Q: What does DFT (r2SCAN) give for orthorhombic Ti3TaSi2Ge2 in Pmmm?
A: The formation energy is -0.40 eV per atom.

Task: estimate the rev-vdW-DF2 result for CdSnO2 in P4/nmm.
Answer: formation energy -1.06 eV per atom

Task: estimate the DFT (r2SCAN) result for Mg2TlAl in F-43m.
Answer: formation energy 0.18 eV per atom

When LiHS (phase not stated) is measured, the formation enthalpy is -60.1 kcal/mol (298 K).
Task: estimate the DFT (r2SCAN) result for orthorhombic LiHS in Ama2.
Answer: formation energy -0.89 eV per atom

Task: estimate the DFT (r2SCAN) result for tetragonal ordered Mg2Sn0.5Ge0.5 in P4/mmm.
Answer: formation energy -0.27 eV per atom

Task: estimate the DFT (r2SCAN) result for hexagonal Ti3AlB2 in P63/mmc (remark: doubtful: it includes the strain energy of another functional's geometry).
Answer: formation energy -0.39 eV per atom

Q: What does RPBE give for trigonal CuAu2In3 in P3m1 (remark: doubtful: it includes the strain energy of another functional's geometry)?
A: The formation energy is 0.05 eV per atom.

Q: What does DFT (PBE) give for cubic CrH2 in Fm-3m (remark: not the ground state)?
A: The formation energy is 0.06 eV per atom.

Q: What does DFT (LDA) give for hexagonal SnReS2Se2 in P-6m2?
A: The formation energy is -0.15 eV per atom.

Q: What does SevenNet-l3i5 (machine-learned potential) give for orthorhombic SnZn3S4 in Cmmm?
A: The formation energy is -0.44 eV per atom.

Q: What does DFT (PBEsol) give for tetragonal RbYCr2O6 in P4/mmm (remark: doubtful: it includes the strain energy of another functional's geometry)?
A: The formation energy is -2.28 eV per atom.

Q: What does DFT (r2SCAN) give for monoclinic TaWN2 in Cm?
A: The formation energy is -0.49 eV per atom.

Task: estimate the RPBE result for trigonal ordered Si0.5Ge0.5 in P3m1.
Answer: formation energy 0.05 eV per atom

Task: estimate the SevenNet-0 (machine-learned potential) result for trigonal CdIn2SnO4 in P-3m1 (remark: doubtful: it includes the strain energy of another functional's geometry).
Answer: formation energy -0.98 eV per atom

Q: What does DFT (PBE) give for Ca2ZrTiO6 in P4/mmm?
A: The formation energy is -3.09 eV per atom.

Task: estimate the DFT (PBEsol) result for AlBN2 in P3m1.
Answer: formation energy -1.10 eV per atom

Q: What does DFT (PBEsol) give for tetragonal ZrTaCu2 in P4mm?
A: The formation energy is 0.05 eV per atom.

Task: estimate the BLYP result for GaB3N3P in Cm (remark: doubtful: it includes the strain energy of another functional's geometry).
Answer: formation energy -0.47 eV per atom

Experimentally, VO2 (P21/c) has a formation enthalpy of -2.486 eV/atom (298 K).
Task: estimate the DFT (PBEsol) result for monoclinic VO2 in P21/c.
Answer: formation energy -2.38 eV per atom

Q: What does PET-OMat-S (machine-learned potential) give for BAlAs2 in P3m1?
A: The formation energy is 0.00 eV per atom.

When MgH2SeO5 (phase not stated) is measured, the formation enthalpy is -1294.4 kJ/mol (298 K).
Q: What does DFT (PBE) give for kieserite-type MgH2SeO5 in C2/c (remark: doubtful: it includes the strain energy of another functional's geometry)?
A: The formation energy is -1.28 eV per atom.

Q: What does MACE-MPA-0+D3(BJ) (machine-learned potential) give for orthorhombic BAl2As2Sb in Imm2?
A: The formation energy is -0.08 eV per atom.

Q: What does DFT (PBEsol) give for D022 MoAl3?
A: The formation energy is -0.25 eV per atom.

Q: What does PET-OMat-S (machine-learned potential) give for Mg2Cd2Se3Te in Cm?
A: The formation energy is -0.86 eV per atom.

Task: estimate the MACE-MPA-0 (machine-learned potential) result for CsNaCd8Sb6 in Pmmm.
Answer: formation energy -0.14 eV per atom

Q: What does DFT (PBEsol) give for CoCuSi2 in Pmn21 (remark: doubtful: it includes the strain energy of another functional's geometry)?
A: The formation energy is -0.28 eV per atom.

Q: What does DFT (PBE) give for orthorhombic WGeO4 in Pmn21?
A: The formation energy is -1.71 eV per atom.

Q: What does PET-OMAD-S (machine-learned potential) give for rhombohedral ordered Cd0.5Hg0.5Se in R3m?
A: The formation energy is -0.38 eV per atom.

Task: estimate the DFT (PBE) result for CaSnHfTiO6 in F-43m (remark: doubtful: it includes the strain energy of another functional's geometry).
Answer: formation energy -2.76 eV per atom

In the lab, CuSe (α, P63/mmc) shows a formation enthalpy of -39.5 kJ/mol, or -0.205 eV/atom (298.15 K, direct synthesis calorimetry).
Q: What does DFT (LDA) give for orthorhombic CuSe in Pmmn?
A: The formation energy is -0.01 eV per atom.

Task: estimate the vdW-DF-C09 result for Mg10GaBi in C2.
Answer: formation energy -0.05 eV per atom

Task: estimate the DFT (r2SCAN) result for cubic Ba2ZrTiO6 in Fm-3m.
Answer: formation energy -3.51 eV per atom